Calculations on orthorhombic SnPb3STeSe2 [Pmm2] with DFT-HSE06 yield a calculated energy band gap of 0.71 eV.